PBEsol on HSE06 geometries run on alpha-quartz SiO2 (space group #154), interstitial oxygen next to a tin dopant on a silicon site (O_i–Sn_Si), charge +2, spin 1, about C1 symmetry, nucleus: O with 1 O at 1.22 Å and 1 Si at 1.92 Å, 1.22 Å from the atom with the most spin finished: isotropic ¹⁷O hyperfine coupling a = -25.3 MHz, axial ¹⁷O hyperfine coupling b (A∥ = a + 2b) = 30.6 MHz, quadrupole coupling eQVzz/h of ¹⁷O = -9.66 MHz, net spin on the atom (in its Voronoi cell) = 0.683 electrons